{"formula": "Mo(110)-(2×1) with 0.5 ML of O in threefold hollow sites", "case": "surface Mo atom (bonded to O and 10 Mo, and to Cl of the adsorbate; 1.1 Å below the adsorbate-free surface's top heavy atom; one of 2 alike) beside reacted Si(nPr)Cl3 (split into C3H7Cl2Si (on O) and Cl (on Mo)), surface coverage 0.89 nm⁻²", "xc": "RPBE ΔSCF on r2SCAN+rVV10 geometries", "remark": "its lab check passed, but had no case like this; other products may be lower", "molybdenum 3d5/2 electron binding energy below the Fermi level after calibration against a single experimental peak [eV]": 228.06, "Mo 3d5/2 binding energy shift relative to the substrate peak [eV]": 0.16}